Simulation summary

| compound | system | method | remark | result |
|---|---|---|---|---|
| amorphous In-Ga oxide (In:Ga = 1:1) | O atom (bonded to 2 In and 2 Ga; 3.17 Å from the defect) at an O vacancy (charge 0; the missing O was bonded to 1 In and 2 Ga; nearest metals Ga at 1.4 Å, In at 1.9 Å, Ga at 2.2 Å, In at 3.6 Å and Ga at 3.7 Å) | LAK on r²SCAN geometries | such values missed their lab check; a learned potential made the glass | ¹⁷O quadrupole coupling constant (C_Q) -2.38 MHz |
| amorphous In-Ga-Zn oxide (In:Ga:Zn = 5:1:6) | O atom (bonded to 2 In and 1 Zn; 3.83 Å from the defect) at interstitial H (charge +1; as a hydroxyl; nearest metals In at 2.5 Å, In at 2.6 Å, In at 2.7 Å, Ga at 2.7 Å and Zn at 3.0 Å) | LAK on r²SCAN geometries | such values missed their lab check; a learned potential made the glass | ¹⁷O quadrupole coupling constant (C_Q) 3.12 MHz |
| amorphous ternary oxide containing indium and zinc in a mole ratio of 2 to 1 | O atom (bonded to 2 In and 2 Zn; 3.72 Å from the defect) at an O vacancy (charge +2; the missing O was bonded to 2 In and 1 Zn; nearest metals Zn at 1.5 Å, In at 2.1 Å, Zn at 2.7 Å, In at 2.9 Å and Zn at 3.1 Å) | LAK on r²SCAN geometries | such values missed their lab check; a learned potential made the glass | ¹⁷O quadrupole coupling constant (C_Q) 2.48 MHz |
| amorphous In-Ga-Zn oxide (In:Ga:Zn = 2:1:3) | O atom (bonded to 1 Ga and 2 Zn; 2.90 Å from the defect) at interstitial H (charge -1; as a hydroxyl; nearest metals Ga at 2.3 Å, Zn at 2.6 Å, Ga at 2.6 Å, In at 2.8 Å and In at 2.8 Å) | DFT-r2SCAN | such values missed their lab check; a learned potential made the glass; metals trap two of the electrons, and in HSE06 such forms are almost never as stable as charge +1; includes a lasting rearrangement of the glass | ¹⁷O quadrupole coupling constant (C_Q) 3.56 MHz; EFG asymmetry parameter η 0.74 |
| amorphous In-Ga-Zn oxide (In:Ga:Zn = 1:4:1) | O atom (bonded to 1 In and 3 Ga; 3.68 Å from the defect) at interstitial H (charge +1; as a hydroxyl; nearest metals Ga at 2.4 Å, In at 2.8 Å, Ga at 2.8 Å, Ga at 3.0 Å and In at 3.1 Å) | HSE06 on r²SCAN geometries | such values missed their lab check; a learned potential made the glass | ¹⁷O quadrupole coupling constant (C_Q) 3.20 MHz |
| amorphous ternary oxide containing gallium and zinc in a mole ratio of 1 to 5 | O atom (bonded to 4 Zn; 2.28 Å from the defect) at an O vacancy (charge 0; the missing O was bonded to 1 Ga and 3 Zn; nearest metals Ga at 1.4 Å, Zn at 1.7 Å, Zn at 2.0 Å, Zn at 2.3 Å and Zn at 3.4 Å) | HSE06 on r²SCAN geometries | such values missed their lab check; a learned potential made the glass | ¹⁷O quadrupole coupling constant (C_Q) 2.98 MHz |
| a-In–Ga–Zn–O with cation ratio In:Ga:Zn = 1:3:6 | O atom (bonded to 1 Ga and 3 Zn; 3.38 Å from the defect) at an O vacancy (charge 0; the missing O was bonded to 1 Ga and 3 Zn; nearest metals Ga at 1.6 Å, Zn at 1.7 Å, Zn at 1.8 Å, Zn at 2.7 Å and Zn at 3.0 Å) | DFT-r2SCAN | such values missed their lab check; a learned potential made the glass | ¹⁷O quadrupole coupling constant (C_Q) -2.76 MHz; EFG asymmetry parameter η 0.86 |
| a-In–Ga–Zn–O with cation ratio In:Ga:Zn = 3:1:1 | O atom (bonded to 1 In and 2 Ga; 3.79 Å from the defect) at interstitial H (charge -1; as H on metal; nearest metals Zn at 1.6 Å, Ga at 1.8 Å, In at 3.1 Å, In at 3.3 Å and In at 3.3 Å) | LAK on r²SCAN geometries | such values missed their lab check; a learned potential made the glass; usually not the lowest form at this charge | ¹⁷O quadrupole coupling constant (C_Q) 4.42 MHz |
| amorphous ternary oxide containing indium and gallium in a mole ratio of 2 to 1 | O atom (bonded to 3 In and 1 Ga at 1.84 to 2.65 Å), defect-free, quenched sample 5 | HSE06 on r²SCAN geometries | such values missed their lab check; a learned potential made the glass | ¹⁷O quadrupole coupling constant (C_Q) -3.59 MHz |
| amorphous InGaZnO$_{4}$ generated with a cooling rate of 3 K/ps | O atom (bonded to 1 In, 1 Ga and 1 Zn; 3.17 Å from the defect) at an O vacancy with one H 2.9 Å away (charge -1; as H on metal; the missing O was bonded to 3 In; the metals nearest to the vacant site are In at 1.9 Å, In at 1.9 Å, In at 2.0 Å, Zn at 2.9 Å and Ga at 3.5 Å) | DFT-r2SCAN | such values missed their lab check; a learned potential made the glass; metals trap two of the electrons, and in HSE06 such forms are almost never as stable as charge +1; includes a lasting rearrangement of the glass | ¹⁷O quadrupole coupling constant (C_Q) 4.06 MHz; EFG asymmetry parameter η 0.35 |
| amorphous In-Ga-Zn oxide (In:Ga:Zn = 1:1:4) | O atom (bonded to 1 In and 3 Zn; 2.95 Å from the defect) at an O vacancy holding one H (charge -1; as H on metal; the missing O was bonded to 1 Ga and 2 Zn; nearest metals Ga at 1.6 Å, Zn at 1.7 Å, Zn at 2.3 Å, Zn at 3.1 Å and Zn at 3.2 Å) | LAK on r²SCAN geometries | such values missed their lab check; a learned potential made the glass; metals trap two of the electrons, and in HSE06 such forms are almost never as stable as charge +1; the sign means little, as η is near 1 | ¹⁷O quadrupole coupling constant (C_Q) 2.14 MHz |
| amorphous In-Zn oxide (In:Zn = 1:1) | O atom (bonded to 2 In and 2 Zn at 1.94 to 2.27 Å), defect-free, quenched sample 5 | HSE06 on r²SCAN geometries | such values missed their lab check; a learned potential made the glass; the sign means little, as η is near 1 | ¹⁷O quadrupole coupling constant (C_Q) -0.87 MHz |
| amorphous ternary oxide containing indium and zinc in a mole ratio of 1 to 2 | O atom (bonded to 2 In and 2 Zn; 2.81 Å from the defect) at an O vacancy (charge +2; the missing O was bonded to 3 Zn; nearest metals Zn at 2.1 Å, Zn at 2.2 Å, Zn at 2.8 Å, Zn at 2.8 Å and Zn at 3.2 Å) | LAK on r²SCAN geometries | such values missed their lab check; a learned potential made the glass | ¹⁷O quadrupole coupling constant (C_Q) 4.60 MHz |
| a-In–Ga–Zn–O with cation ratio In:Ga:Zn = 2:3:1 | O atom (bonded to 1 In and 2 Ga; 2.79 Å from the defect) at an O vacancy holding one H (charge -1; as H on metal; the missing O was bonded to 1 In, 1 Ga and 1 Zn; nearest metals In at 1.8 Å, Zn at 2.1 Å, Ga at 2.3 Å, In at 3.2 Å and In at 3.3 Å) | HSE06 on r²SCAN geometries | such values missed their lab check; a learned potential made the glass; it may ionize in a larger cell; metals trap two of the electrons, and in HSE06 such forms are almost never as stable as charge +1; includes a lasting rearrangement of the glass | ¹⁷O quadrupole coupling constant (C_Q) 5.74 MHz |
| a-In–Ga–Zn–O with cation ratio In:Ga:Zn = 3:2:1 | O atom (bonded to 3 In and 1 Ga at 1.95 to 2.56 Å), defect-free, quenched sample 5 | DFT-r2SCAN | such values missed their lab check; a learned potential made the glass | ¹⁷O quadrupole coupling constant (C_Q) -2.04 MHz; EFG asymmetry parameter η 0.89 |
| amorphous Ga2O3 | O atom (bonded to 3 Ga; 2.98 Å from the defect) at an O vacancy (charge +2; the missing O was bonded to 3 Ga; nearest metals Ga at 1.6 Å, Ga at 2.5 Å, Ga at 2.7 Å, Ga at 3.2 Å and Ga at 3.3 Å) | HSE06 on r²SCAN geometries | such values missed their lab check; a learned potential made the glass | ¹⁷O quadrupole coupling constant (C_Q) 5.03 MHz |